Task: estimate the HSE12 result for the (11-20) surface of Be6NiZn [R-3m] (5.5 Å film).
Answer: N(E) within ~0.2 eV of EF 0.259 states/eV per atom

Q: What does r²SCAN+rVV10 give for a (101) slab of ScCr2Ga4 [I4/mmm, No. 139] (3.9 Å thin film) (remark: doubtful: the cell's symmetry or starting geometry may have kept it from a lower structure)?
A: The N(E) within ~0.2 eV of EF is 0.455 states/eV per atom, the spin polarisation in the vicinity of the Fermi level is -4.02 % and the largest local spin magnetic moment μ_spin is 0.449 μ_B.